* the reaction CH3C(CH)N* + O* → CH3C(C)N* + OH* on Co(0001): harmonic transition-state theory on rev-vdW-DF2 (remark: this method missed its lab check on barriers) log10 of the forward rate constant in s⁻¹ (200 °C, per site at unit coverages) 1.5, log10 of the forward rate constant in s⁻¹ (300 °C, per site at unit coverages) 3.5, log10 of the forward rate constant in s⁻¹ (400 °C, per site at unit coverages) 5.0, log10 of the backward rate constant in s⁻¹ (300 °C, per site at unit coverages) 6.5
* Sn-doped 3C-SiC (F-43m) with 3.7% of the Si sites substituted (1.8×10²¹ cm⁻³), periodically repeated neutral dopants, lattice constants fixed at the undoped r2SCAN values, no SOC: HSE06 on r2SCAN geometries (remark: not checked against measurements) shift of the valence band edge on doping (aligned at the host's cores) 0.057 eV, spectral weight kept by the valence band edge 88 %, share of the valence band edge on Sn 5.5 %, shift of the conduction band edge on doping (aligned at the host's cores) 0.012 eV, spectral weight kept by the conduction band edge 98 %, share of the conduction band edge on Sn 4.7 %